## S at an asymmetric GB (Σ75, misorientation angle 52.2°, planes (3 4̄ 0)/(2 1̄1 10)) in Mo (bcc), lowest-energy configuration from the search, coverage 5.37 nm⁻²
PBEsol + Landauer transport results
remark: the same calculation in r2SCAN missed its lab check on pure metals' clean boundaries; the solute changed the boundary's structure; a lower structure may exist
impurity-induced excess boundary resistance (resistance × area): 0.239 fΩ m²
specific resistance: 1.14 fΩ m²
mean probability of electron backscattering into the (3 4̄ 0) grain for incidence from that grain: 58.5 %
mean probability of electron backscattering into the (2 1̄1 10) grain for incidence from that grain: 57.9 %
conductance per area from the Landauer formula: 0.5083 ×10¹⁵ S/m²

## O at the Σ5 (310)[001] symmetric tilt grain boundary in fcc Rh, interstitial, 4.38 solute atoms per nm²
r²SCAN + Landauer transport results
remark: this method missed its lab check on pure metals' clean boundaries; the solute changed the boundary's structure; the functionals differ widely on the added resistance; may not be converged
impurity-induced excess boundary resistance (resistance × area): 0.037 fΩ m²
specific resistance: 0.562 fΩ m²
mean electron reflectivity: 57.1 %
conductance per area from the Landauer formula: 1.016 ×10¹⁵ S/m²

## aluminum in place of nickel at an asymmetric 52.2° Σ75 (3 4̄ 0)/(2 1̄1 10) grain boundary in NiAl with the CsCl structure, 3.25 antisites per square nanometer, most stable of the structures examined
LAK + Landauer transport results
remark: the same calculation in r2SCAN missed its lab check on pure metals' clean boundaries; includes any change in the boundary's own structure; may not be converged
impurity-induced excess boundary resistance (resistance × area): 0.045 fΩ m²

## Si at the Σ5 (310)[001] symmetric tilt grain boundary of Cu (fcc), Cu-site substitution, solute areal density 2.47 nm⁻²
LAK + Landauer transport results
remark: the same calculation in r2SCAN missed its lab check on pure metals' clean boundaries; may not be converged
impurity-induced excess boundary resistance (resistance × area): 0.126 fΩ m²
specific resistance: 0.283 fΩ m²
mean electron reflectivity: 24.4 %
conductance per area from the Landauer formula: 0.8625 ×10¹⁵ S/m²

## S at the Σ5 (210)[001] symmetric tilt grain boundary of Ir (fcc), Ir-site substitution, solute areal density 6.05 nm⁻²
PBEsol+SOC + Landauer transport results
remark: the same calculation in r2SCAN missed its lab check on pure metals' clean boundaries; may not be converged
impurity-induced excess boundary resistance (resistance × area): 0.383 fΩ m²
specific resistance: 0.880 fΩ m²
mean electron reflectivity: 63.3 %
conductance per area from the Landauer formula: 0.7192 ×10¹⁵ S/m²

## Ag-for-Si substitution at the (110) twin boundary of MnP-structure NiSi, with 2.94 solute atoms per square nanometre
r²SCAN + Landauer transport results
remark: this method missed its lab check on pure metals' clean boundaries; may not be converged
impurity-induced excess boundary resistance (resistance × area): 0.66 fΩ m²
specific resistance: 1.83 fΩ m²
mean electron reflectivity: 52.5 %
conductance per area from the Landauer formula: 0.2871 ×10¹⁵ S/m²

## interstitial oxygen in the Σ5 (210)[001] symmetrical tilt boundary of L1_2-ordered Al₃Sc, with 2.68 solute atoms per square nanometre
PBEsol + Landauer transport results
remark: the same calculation in r2SCAN missed its lab check on pure metals' clean boundaries; may not be converged
impurity-induced excess boundary resistance (resistance × area): 0.56 fΩ m²
specific resistance: 2.04 fΩ m²
mean electron reflectivity: 54.2 %
conductance per area from the Landauer formula: 0.2652 ×10¹⁵ S/m²

## H at the (11-21)[1-100] symmetric tilt grain boundary in hcp Ru, interstitial, 2.39 solute atoms per nm²
PBEsol + Landauer transport results
remark: the same calculation in r2SCAN missed its lab check on pure metals' clean boundaries; the solute hardly binds there; the solute's site lies off the boundary plane
impurity-induced excess boundary resistance (resistance × area): 0.025 fΩ m²
specific resistance: 0.423 fΩ m²
mean electron reflectivity: 39.8 %
conductance per area from the Landauer formula: 0.9401 ×10¹⁵ S/m²

## C at an interstitial site of the Σ9(221)[11̄0] STGB in RuAl with the CsCl structure, with 1.25 solute atoms per square nanometre
PBEsol + Landauer transport results
remark: the same calculation in r2SCAN missed its lab check on pure metals' clean boundaries; may not be converged
impurity-induced excess boundary resistance (resistance × area): 0.193 fΩ m²
specific resistance: 1.01 fΩ m²
mean electron reflectivity: 58.2 %
conductance per area from the Landauer formula: 0.5754 ×10¹⁵ S/m²